DFT results

At the DFT (r2SCAN) level, Zr2Cu3Zn9 [Cmcm] shows a nearest-neighbour Cu–Zn distance of 2.41 Å and a nearest-neighbour Zr–Zn distance of 2.89 Å.
According to r2SCAN+rVV10, AgCl₃ [No. 166] has a d_NN(Cl–Cl) of 2.31 Å and a nearest-neighbour Ag–Cl distance of 2.70 Å.
According to DFT (r2SCAN), Y3Ir2Ge4 [C2/m] has a d_NN(Ge–Ge) of 2.45 Å, a nearest-neighbour Ir–Ge distance of 2.49 Å and a nearest-neighbour Y–Ge distance of 2.93 Å.
At the r2SCAN+rVV10 level, NpTeCl₉ [No. 2] shows a nearest-neighbour Te–Cl distance of 2.31 Å and a nearest-neighbour Np–Cl distance of 2.45 Å.
At the r2SCAN+rVV10 level, Na₂YUTe₄ [No. 10] shows a nearest-neighbour Y–Te distance of 3.10 Å, a nearest-neighbour U–Te distance of 3.16 Å and a nearest-neighbour Na–Te distance of 3.19 Å.
According to DFT (r2SCAN), Y₂Rh₂In [No. 15] has a d_NN(Rh–Rh) of 2.57 Å, a nearest-neighbour Rh–In distance of 2.72 Å and a nearest-neighbour Y–Rh distance of 2.88 Å.
According to DFT (r2SCAN), La₂Au [No. 140] has a nearest-neighbour La–Au distance of 3.22 Å.
According to DFT (r2SCAN), TiCoOsAl [F-43m] has a nearest-neighbour Co–Al distance of 2.57 Å, a nearest-neighbour Ti–Co distance of 2.57 Å and a nearest-neighbour Ti–Os distance of 2.57 Å.
At the r2SCAN+U+rVV10 level, Rb3VBr7 [Cm] shows a nearest-neighbour V–Br distance of 2.45 Å and a nearest-neighbour Rb–Br distance of 3.36 Å.
At the DFT (r2SCAN) level, Li₂BiIO₆ [No. 148] shows a nearest-neighbour I–O distance of 1.88 Å, a nearest-neighbour Li–O distance of 1.95 Å and a nearest-neighbour Bi–O distance of 2.36 Å.
According to DFT (r2SCAN), Dy₃Ni₆Al₂ [No. 229] has a nearest-neighbour Ni–Al distance of 2.45 Å and a nearest-neighbour Dy–Ni distance of 2.76 Å.
At the DFT (r2SCAN) level, Zr₅Fe₃ [No. 123] shows a nearest-neighbour Zr–Fe distance of 2.75 Å.
At the DFT (r2SCAN) level, Mg₄PdGa [No. 15] shows a nearest-neighbour Mg–Pd distance of 2.65 Å and a nearest-neighbour Mg–Ga distance of 2.83 Å.
According to r2SCAN+rVV10, Re₂O₄Cl₅ [No. 1] has a nearest-neighbour Re–O distance of 1.66 Å and a nearest-neighbour Re–Cl distance of 2.19 Å.
At the DFT (r2SCAN) level, ordered Sr₃Ga₀.₅Al₀.₅ [No. 139] shows a nearest-neighbour Sr–Al distance of 3.41 Å, a nearest-neighbour Sr–Ga distance of 3.41 Å and a d_NN(Sr–Sr) of 3.73 Å.
According to DFT (r2SCAN), AgSnIrS₃ [No. 63] has a nearest-neighbour Ir–S distance of 2.36 Å, a nearest-neighbour Ag–S distance of 2.50 Å and a nearest-neighbour Sn–S distance of 2.58 Å.